{"compound": "hydroxylated (101) surface of α-cristobalite SiO2, 4.9 OH nm⁻², all single silanols", "system": "reaction O-Hf(NEtMe)3* + O3 → O-Hf(NEtMe)2(NMeCHMe-OOOH)* (oxidant's insertion; following O-H* + Hf(NEtMe)4 → O-Hf(NEtMe)3* + HNEtMe; the grafted Hf is bonded to one O and one OH of the surface), A = 1.63 nm² per surface cell", "method": "RPBE//r2SCAN+rVV10", "remark": "not checked against measurements; a higher saddle may lie on the way; a spin crossing wasn't calculated; one determinant describes ozone poorly", "TS energy vs. separated reactants [eV]": -0.60, "reverse barrier from an intermediate [eV]": 1.09}
{"compound": "single Mo adatom on Cu(100) with Ti in a quarter of its top layer", "method": "transition-state theory on PBEsol", "remark": "not checked against measurements; the search for paths was incomplete; the adatom is metastable, as it's lower once it enters or rearranges the surface; a saddle lies slightly off the traced path; the added element's arrangement is assumed; the prefactor is assumed, and may be tenfold off", "rate constant k_hop(25 °C) per path, easiest direction [s⁻¹]": 13, "rate constant k_hop(100 °C) per path, easiest direction [s⁻¹]": 3600, "rate constant k_hop(250 °C) per path, easiest direction [s⁻¹]": 2.4e+06, "rate constant k_hop(400 °C) per path, easiest direction [s⁻¹]": 9.4e+07}
{"compound": "otherwise H-covered Si(001)-2×1", "system": "reaction Ge2H6(g) → GeH3* + GeH3* (dissociative adsorption) at neighbouring atoms of two dimers in one row (bare Si and bare Si), 2.36 nm² cell", "method": "rev-vdW-DF2//r2SCAN+rVV10", "remark": "r2SCAN+rVV10 missed its lab check on barriers; a lower path may exist", "energy barrier measured from the adsorbed state [eV]": 0.31, "TS energy vs. separated reactants [eV]": -0.13, "reverse activation energy [eV]": 2.58, "Ea,overall (largest energy increase from any state to a later one) [eV]": 0.31}
{"compound": "(010) surface of fluorinated β-Ga2O3, 11.6 F atoms/nm²", "system": "reaction Ga(C2H5)* + F* + C2H6(g) → Ga(C2H5)2* + HF(g) at a top Ga atom (originally bonded to 3 F and 2 O), surface area of 1.37 nm² per cell", "method": "ωB97M-V//r2SCAN+rVV10", "remark": "not checked against measurements; a state may be metastable; the surface is metastable, as it has a lower form", "reaction energy for uptake of the ligand [eV]": 2.11}
{"compound": "excess Cu atom in non-crystalline Y2O3", "system": "charge -1, Fermi level at the gap centre, ⟨lowest-energy site⟩ averaged over the simulation cells", "method": "DFT (r2SCAN)", "remark": "not checked against measurements; a learned potential made the glass; charge or spin leaves the guest in some cells; the glass settled further in some cells", "heat of solution relative to bulk Cu [eV]": 2.67, "solution energy relative to an isolated Cu atom [eV]": -1.23}
{"compound": "4H-SiC(0001) covered with H", "system": "reaction Al(CH3)3(g) + H* → Al(CH3)2* + CH4(g) (exchange with a surface group; the two bonds swap partners) at a surface Si atom, A = 0.98 nm² per surface cell", "method": "transition-state theory on RPBE//r2SCAN+rVV10", "remark": "not checked against measurements", "base-10 logarithm of the per-site rate (s⁻¹, per free site) of barrier crossing from the gas at 1 Torr and 1100 °C": -7.9, "base-10 logarithm of the per-site rate (s⁻¹, per free site) of barrier crossing from the gas at 1 Torr and 1350 °C": -6.6, "base-10 logarithm of the per-site rate (s⁻¹, per free site) of barrier crossing from the gas at 1 Torr and 1600 °C": -5.6}
{"compound": "gaseous GeF4", "system": "name: germanium tetrafluoride", "method": "ωB97X-D3(BJ)", "r(Ge-F) (center to ligand) [Å]": 1.696, "smallest angle between two Ge–F bonds at the same Ge atom [deg]": 109, "maximum F-Ge-F angle [deg]": 110}
{"compound": "PtAl2", "space_group": "Fm-3m", "system": "(310) surface", "method": "RPBE//rev-vdW-DF2", "remark": "not checked against measurements", "work function Φ [eV]": 4.16}
{"compound": "CuAu-ordered Ga0.5Al0.5As", "space_group": "P-4m2, No. 115", "system": "interstitial F, alloy with ordered site occupancies", "method": "hybrid DFT (HSE06)", "shortest F–Al separation, defect charge +1 [Å]": 1.76, "shortest F–Al separation, defect charge -1 [Å]": 1.93}
{"compound": "amorphous InGaZnO4 of low density (5.53 g/cm³)", "system": "O atom (bonded to 1 In and 3 Zn; 2.58 Å from the defect) at an O vacancy holding one H (charge -1; as H on metal; the missing O was bonded to 1 Ga and 2 Zn; nearest metals Ga at 1.6 Å, Zn at 2.4 Å, Zn at 2.8 Å, Zn at 3.3 Å and Ga at 3.3 Å)", "method": "HSE06 on r2SCAN geometries", "remark": "such values missed their lab check; a learned potential made the glass; metals trap two of the electrons, and in HSE06 such forms are almost never as stable as charge +1; the sign means little, as η is near 1", "¹⁷O quadrupole coupling constant (C_Q) [MHz]": -3.86}
{"compound": "one Ta atom on free-standing pristine monolayer 1T-HfSe2", "method": "r2SCAN+rVV10", "remark": "not checked against measurements", "energy barrier for passing through the monolayer from the landing site [eV]": 1.50}
{"compound": "gaseous c-C4F8", "system": "name: octafluorocyclobutane", "method": "ωB97M-V//ωB97X-D3(BJ)", "adiabatic ionization energy [eV]": 11.25, "AEA [eV]": 0.69}
{"compound": "baddeleyite-type hafnium oxide", "system": "Hf-site P, overall spin moment 1 μB when the defect charge is 0, 0 μB when it is -1", "method": "HISS", "remark": "one charge is never the lowest (negative U)", "total mass-weighted distortion ΔQ (0/-1) [amu^½ Å]": 2.19, "maximum displacement of any atom between the q = 0 and q = -1 geometries [Å]": 0.14}
{"compound": "gaseous NbO(OH)3⁻", "system": "doublet, anion of: trihydroxooxoniobium", "method": "ωB97X-D3(BJ)", "lowest Hirshfeld spin on a single OH ligand": 0.02, "max. Hirshfeld spin on one OH ligand": 0.06}
{"compound": "Si dangling bond (two Si and one O back bonds) near the interface of La-doped HfO2/SiO2/Si(001)", "system": "0.5 Å into the silicon from its upper (001) interface with SiO2 (interface 1)", "method": "hybrid DFT (HSE06)", "remark": "one site in one model", "net magnetic moment (spin only) in charge state +1 [μ_B]": 0.00, "shortest bond distance from the Si atom, to a neighbouring O, charge state +1 [Å]": 1.607, "IAO partial charge on Si (charge state +1) [e]": 0.86}
{"compound": "an O vacancy near the interface of Si4O5N2 on Si(001)", "system": "4.3 Å into the amorphous Si4O5N2 from interface 1, at a site bonded to 2 Si", "method": "hybrid DFT (HSE06)", "remark": "one site in one model; this method missed its lab check", "a_iso (29Si, atom with the most spin, q = +1) [MHz]": -1085.4}